First-principles data

When Cl substituting for P in chalcopyrite CdSnP2 (space group I-42d) (1 in 16) is calculated with HISS, the calculated largest spacing between adjacent energy levels near the Fermi level is 1.252 eV and the calculated energy gap between occupied and unoccupied states is 1.252 eV. Measurements on undoped CdSnP2 (chalcopyrite, I-42d) find a band gap of 1.17 eV (direct, lowest interband transition A).
When a substitutional iodine impurity at the bromine site (I_Br) in Ba2P7Br (space group #11) (1 out of 4) is calculated with DFT-HSE06, the calculated largest spacing between adjacent energy levels near the Fermi level is 2.383 eV and the calculated energy gap between occupied and unoccupied states is 2.383 eV.
We ran DFT-r2SCAN on a substitutional phosphorus impurity at the sulfur site (P_S) in RbSO4F (space group #2) (dopant: P, 16.7%) and found that its calculated largest spacing between adjacent energy levels near the Fermi level is 2.770 eV and its calculated energy gap between occupied and unoccupied states is 0.742 eV.
When a substitutional iron impurity at the manganese site (Fe_Mn) in H2MnSeO5 (space group #15) (1 out of 4) is calculated with r2SCAN+rVV10 (remark: not the ground state), the calculated largest spacing between adjacent energy levels near the Fermi level is 0.906 eV and the calculated energy gap between occupied and unoccupied states is 0.906 eV.